1. (101) surface of α-cristobalite SiO2 with a single-silanol density of 4.9 nm⁻², C atom (in C10H28GeO2SbSi2; bonded to 2 H, O and C; one of 2 alike) of the adsorbed product of the step O-Ge(OEt)3* + Sb(SiMe3)3 → O-Ge(OEt)2(Sb(SiMe3)2)* + SiMe3(OEt) (earlier: Ge(OEt)4 binds at O-H and loses OEt as EtOH), θ = 0.61 nm⁻²: r2SCAN ΔSCF on r2SCAN+rVV10 geometries (remark: not checked against measurements; the product may have lower forms) initial-state part of the C 1s shift (relative to C bonded to 2 H, O and C in gaseous Ge(OEt)4) 0.90 eV
2. p(2×2) asymmetric-dimer reconstruction of clean Ge(100), C atom (bonded to 3 F and C; one of 2 alike) of intact adsorbed hexafluoroacetylacetone (enol), θ = 0.78 nm⁻²: r2SCAN ΔSCF on r2SCAN+rVV10 geometries (remark: not checked against measurements) initial-state part of the C 1s shift (relative to C bonded to 3 F and C in gaseous Hhfac, a mean over 2 such atoms) -0.69 eV